Calculated properties

potassium nickel indium fluoride (K2NiInF7) (Ima2) was studied in PBE+U, where its a equals 10.97 Å, its cell length b equals 8.223 Å and its unit-cell edge length c equals 7.781 Å.